Computed values

According to HSE06 ΔSCF on r²SCAN+rVV10 geometries, a surface Hf atom (bonded to 6 O, and to N of the adsorbate; 3.2 Å below the adsorbate-free surface's top heavy atom) beside intact adsorbed SiMe3(NMe2) on amorphous HfO2 surface at a coverage of 6.7 OH per nm² (coverage 0.84 × 10¹⁴ cm⁻²) (remark: its lab check passed, but had no case like this; one small patch, and a learned potential made the glass; its calibration, in a metal, may not carry over; less sure for a transition metal in a compound) has a binding energy Eb of the hafnium 4f7/2 level with respect to the vacuum level of the surface without adsorbates (calibrated to one measured line) of 20.80 eV. At the HSE06 ΔSCF on r²SCAN+rVV10 geometries level, a Hf atom (in C6H20Hf2N3O3; bonded to 3 O, and to 2 O of the surface) of the adsorbed product of the step Hf-O-H* + Hf(NMe2)4 → Hf-O-Hf(NMe2)3* + HNMe2 (earlier: HfCl4 binds at O-H and loses Cl as HCl, then H2O replaces the grafted group's Cl with OH, releasing HCl (three times)) on α-cristobalite SiO2(101) with 4.9 single silanols per nm² (coverage 0.61 per nm²) (remark: its lab check passed, but had no case like this; its calibration, in a metal, may not carry over; the product may have lower forms; less sure, as electrons probably drifted into a level that the hole pulls down; less sure for a transition metal in a compound) shows a binding energy Eb of the hafnium 4f7/2 level with respect to the vacuum level of the surface without adsorbates (calibrated to one measured line) of 22.47 eV.